With GGA-PBEsol, we obtain for a Sr(K) center in cubic potassium hexafluoromanganate(IV) (1 of 8 replaced) a substitution energy of -2.25 eV.